Simulation summary

kesterite Ag2ZnSiSe4 | the study of doping limits (r²SCAN, against HSE06's band edges) | CBM energy minus n-type Fermi-level pinning energy: 0.73 eV | p-type doping limit above the VBM: 0.24 eV | lesser of the p-type doping limit above E_V and the n-type doping limit below E_C: 0.24 eV
orthorhombic GaAlO3 (space group Pna21, no. 33) | the study of doping limits (r²SCAN, against HSE06's band edges) | CBM energy minus n-type Fermi-level pinning energy: 0.49 eV | p-type doping limit above the VBM: 1.65 eV
monoclinic MgSc8(SH)6Se2S8 (space group C2, no. 5) | the study of doping limits (r²SCAN, against HSE06's band edges) | CBM energy minus n-type Fermi-level pinning energy: 1.01 eV | p-type doping limit above the VBM: 1.07 eV | lesser of the p-type doping limit above E_V and the n-type doping limit below E_C: 1.01 eV
Cs2NaSbCl6 double perovskite (space group Fm-3m) | the study of doping limits (r²SCAN+rVV10, against HSE06's band edges) | CBM energy minus n-type Fermi-level pinning energy: 2.08 eV